Formula & Symmetry & Case & Method & Remark & Result & experimental value \\
\hline
TiSiC2 & P63mc & - & DFT-PBE & doubtful: it includes the strain energy of another functional's geometry & formation energy -0.14 eV per atom & - \\
Ni3Al4 & C2/m & (001) surface, 4.5 Å film & BLYP & - & density of states within about 0.2 eV of the Fermi level 0.566 states/eV per atom & - \\
Ga2Al2GeO8 & C2/m & (001) surface, 22.9 Å film & r2SCAN+D3(BJ) & - & electron affinity 4.80 eV & - \\
CaMgO$_2$ & R$\bar{3}$m & neutral Mg vacancy (V$_{\mathrm{Mg}}$), 28-atom cell & DFT-PBE & - & net spin moment of the cell 1.952 μB; largest spin moment on one atom 0.198 μB & - \\
body-centered cubic strontium (110) & - & 16.5 Å film & DFT (LDA) & - & work function 1.28 eV & Sr (Fm-3m): work function 2.62 eV \\
Ti$_2$Zr$_2$CN$_3$ & R3m & - & DFT-PBEsol & - & density of states within about 0.4 eV of the Fermi level 0.336 states/eV per atom & - \\
Mg$_6$TeSe$_5$ & P31m & - & DFT (LDA) & - & volume 27.0 Å³ per atom & - \\
rock-salt rubidium bromide (110) & Fm$\bar{3}$m & 12.1 Å film & MACE-MPA-0 (machine-learned potential) & - & surface energy 0.25 J/m² & - \\
LiC6 & P6/mmm & Mg substituting for Li, under -3% of biaxial strain in the (0001) plane, 1 in 6 & DFT-PBEsol & - & substitution energy 2.13 eV & - \\
La2Y2Sc3AlO12 & P-4 & - & DFT-PBE & doubtful: it includes the strain energy of another functional's geometry & formation energy -3.35 eV per atom & - \\
Ag$_2$NaSbS$_4$ (100) & I$\bar{4}$2m & 12.1 Å film & PBE+D3(BJ) & doubtful: it includes the strain energy of another functional's geometry & surface energy 0.52 J/m² & - \\
GeSi2N4 & P21/m & neutral N vacancy (site 2 of 4), 28-atom cell & hybrid DFT (HSE06) & doubtful & net spin moment of the cell 0.000 μB; largest spin moment on one atom 0.000 μB & - \\